Simulation summary

DFT-r2SCAN predicts that V₄RhAu₃ (space group I4/mmm, #139) (with the lattice vectors of Ta₄RhAu₃) (remark: doubtful: the cells may be in different spin or electronic states, so their differences needn't come from the stated change; without LO-TO splitting) has a highest phonon wavenumber at q = 0 (without LO–TO splitting) of 214 cm-1.